[LAK on r2SCAN geometries] AlN (P63mc) with Te on 2.78% of the N sites (1.3×10²¹ cm⁻³), periodic array of neutral dopants, at the undoped r2SCAN lattice, site symmetry m, no spin-orbit coupling (remark: not checked against measurements; the valence band edge is ill-defined): theoretical centroid of the lowest majority-spin in-gap impurity band above the VBM = 0.60 eV, theoretical bottom of the lowest in-gap impurity band (majority spin) above the VBM = 0.21 eV, theoretical upper edge of the lowest majority-spin in-gap impurity band above the VBM = 1.05 eV, filling of the lowest majority-spin dopant-induced band inside the gap = 100 %, localization on Te of the lowest majority-spin impurity band in the gap = 40 %, Te-neighbor weight of the lowest impurity band in the majority-spin gap = 8 %
[G0W0@ωB97X-D3(BJ)//ωB97X-D3(BJ)] gaseous SiF3(StBu), name: (tert-butanethiolato)trifluorosilane (remark: not checked against measurements): vertical ionization energy from occupied level 18 (counted from the HOMO, degenerate levels as one) = 22.6 eV, vertical ionization energy from occupied level 19 (counted from the HOMO, degenerate levels as one) = 23.0 eV, vertical ionization energy from occupied level 20 (counted from the HOMO, degenerate levels as one) = 26.4 eV, vertical ionization energy from occupied level 21 (counted from the HOMO, degenerate levels as one) = 37.6 eV, vertical ionization energy from occupied level 22 (counted from the HOMO, degenerate levels as one) = 38.4 eV
[DFT-HSE06] As vacancy near the interface of In0.5Ga0.5As strained in-plane to the InP(001) lattice, in the In0.5Ga0.5As, 0.8 Å away from interface 1, site bonded to 1 gallium and 3 indium atoms (remark: one site in one model): net spin moment, q = -3 = 0.00 μB, shortest Ga-In distance across the vacancy in charge state -3 = 2.79 angstrom
[r2SCAN+rVV10] Br-covered Ru(10-10) at a coverage of 1.1 Br atoms/nm², starting from the clean surface, reaction HBr(g) → Br(surface) + 1/2 H2(g), 0.92 nm² supercell (remark: this method missed its lab check; r2SCAN+rVV10's magnetism here may be an artefact): cumulative average reaction energy up to this coverage, starting from zero = -2.17 eV